First-principles data

Compound, Space group, Case, Theory, Remark, Result
rutile TiO₂ supercell (8 formula units) with 1 Sn substituting for Ti, -, "single-domain pseudomorphic (101) film on MoO₂, P1 symmetry, referred to the ideal rutile axes, at constant strain and 0 K", LDA, "the same calculation in r2SCAN+rVV10 missed its lab check; for one orientation of the dopants; the cell is polar, so this may be a frozen ferroelectric's response; undoped rutile TiO2 comes out much too soft", lowest principal static permittivity 89.9; middle principal static permittivity 125; highest principal static permittivity 153
"a single Cu adatom at a B step (with a triangular microfacet), with Zn in every second site of its edge, of Cu(111)", -, -, transition-state theory on RPBE with r2SCAN+rVV10's prefactor, "the same calculation in r2SCAN+rVV10 missed its lab check on barriers; the added element's arrangement is assumed; the prefactor is assumed, and may be tenfold off", rate per path of descending the step by exchange (25 °C) 1.3e+10 s⁻¹; rate per path of descending the step by exchange (100 °C) 3.5e+10 s⁻¹
"slab model of the orthorhombic Pca21 Hf₀.₅Zr₀.₅O₂ (001) surface (free-standing, 6 cation layers)", -, "polar axis c, Hf and Zr in alternate planes, 1×2 cell, with 2 × (OH⁻ added on the positive face and H⁺ added on the negative face), doped with 1 Sr for Hf and 1 O vacancy per 53 Å² cell, dopants in the outermost cation layer at the polarization's positive face", r2SCAN on r2SCAN+rVV10 geometries, not checked against measurements; includes a lasting rearrangement of the host, solution energy (taking up rock-salt SrO and giving off monoclinic HfO2) -1.293 eV per Sr
Al(CH₂CHCH₂)(N(CH₃)₂)2 adsorbed on the mixed Al/Rh termination of RhAl(110), -, -, rev-vdW-DF2, -, Al-N bond length within the adsorbate 1.99 Å; C-N bond length within the adsorbate 1.48 Å
Si-I, -, "complex formed by a substitutional As dopant and a substitutional N dopant, most stable geometry for each charge state", DD-r2SCAN, -, lowest principal value of the elastic dipole (positive if it expands the crystal) (charge 0) -19.5 eV; middle principal value of the elastic dipole (positive if it expands the crystal) (charge 0) -19.5 eV; highest principal value of the elastic dipole (positive if it expands the crystal) (charge 0) 4.5 eV
HfO₂, #29, "complex formed by a H interstitial defect and an O interstitial, charge 0, spin 1/2, about C1 symmetry, nucleus: Hf with 8 O at 2.07 to 2.25 Å, 2.22 Å from the atom with the most spin", PBEsol on HSE06 geometries, this charge is never the stable one; the electron may be partly the host's own, net spin on the atom (in its Voronoi cell) -0.006 electrons
a free-standing (010) film of 6 cation layers cut from antipolar orthorhombic (Pbca) ZrO2, -, "indexed on a 10.1 × 5.3 × 5.1 Å cell, in-plane lattice relaxed, with areas as cut, bare", r2SCAN+rVV10, the same calculation in HSE06 missed its lab check; the k-mesh can miss a band edge, "ionisation energy (from the bulk band edge, mean of both faces) 8.95 eV"
SiBr₄ adsorption complex on clean W(110), -, "coverage 0.88 per nm², reacted: split into SiBr (on W) and 3 × Br (on W), 3 Br-Si bonds opened", rev-vdW-DF2, -, shortest bond from adsorbate Si to surface W 2.44 Å
Σ9 (114)[11̄0] STGB in fcc Ag, -, -, PBEsol, not checked against measurements; a lower structure may exist; may depend on the cell's size, work of separation 2.02 J/m²
gas-phase dissociative electron attachment e⁻ + norbornadiene → C7H7 (SMILES C1=CC2C=C[C]1C2) + H⁻, -, "parent molecule: bicyclo[2.2.1]hepta-2,5-diene", B2GP-PLYP-D3(BJ)//ωB97X-D3(BJ), not checked against measurements, thermochemical threshold energy at 0 K 4.07 eV
tetragonal (P42/nmc) ZrO2 with Gd on 6.25% of the cation sites and compensating vacancies on 1.56% of the O sites, -, "clamped to the polar phase's (111) plane at +2% biaxial strain, in its own lowest orientation, one quasi-random Zr30Gd2O63 cell", r2SCAN+rVV10, "the tetragonal cell is distorted, and is tetragonal only on average", volume per cation site 34.62 Å³; mean in-plane stress (positive if tensile) 4.1 GPa
β-Si3N4, P63/m, "C on N's site next to C on N's site, charge -1, spin 1/2, on the N site with 3 Si at a mean 1.73 Å and the N site with 3 Si at a mean 1.73 Å, about C3h symmetry, nucleus: N with 3 Si at 1.74 Å, 3.0 Å from the atom with the most spin, mean of 2 alike", DD-PBE0 on HSE06 geometries, this charge is never the stable one, isotropic ¹⁴N hyperfine coupling a 3.38 MHz; axial ¹⁴N hyperfine coupling b (A∥ = a + 2b) 1.39 MHz; quadrupole coupling eQVzz/h of ¹⁴N -2.30 MHz; net spin on the atom (in its Voronoi cell) 0.027 electrons
"bare NiSi(010), in the setting Pnma, whose b is the shortest axis", -, "Al atom (bonded to 3 H and N, and to 2 Ni and Si of the surface) of intact adsorbed AlH3(NMe3), coverage 0.89 per nm²", r2SCAN+rVV10, "the thin slab distorts; the surface is metastable, as it has a lower form; at best metastable, as a reacted form is lower", height above the adsorbate-free surface's top heavy atom 1.7 Å
CH₃C on the (101̄1) surface of ruthenium, -, -, rev-vdW-DF2, -, shortest bond from adsorbate C to surface Ru 2.12 Å; C-C bond length within the adsorbate 1.52 Å; C-H bond length within the adsorbate 1.10 Å
2H-MoS2 (P63/mmc) with Ta on 4.17% of the Mo sites (7.7×10²⁰ cm⁻³), -, "bulk layered crystal, periodic array of neutral dopants, at the undoped r2SCAN+rVV10 lattice, no spin-orbit coupling", r2SCAN on r2SCAN+rVV10 geometries, the same calculation in HSE06 missed its lab check, optical effective mass (undoped host with as many holes in rigid bands) 0.858 m_e; unscreened plasma energy (undoped host with as many holes in rigid bands) 1.11 eV
Si-terminated (112) slab of tetragonal MoSi₂ with W substituted at one Si site 0.5 Å below the surface, -, -, RPBE on rescaled rev-vdW-DF2 geometries, "the same calculation in rev-vdW-DF2 missed its lab check on pure metals; metastable, as a structure with a displaced host atom lies lower", "substitution energy (W taken from solid W, Si returned to solid Si) 2.36 eV; segregation energy (from the like site 4.4 Å deep, negative if this site is favored) -0.08 eV"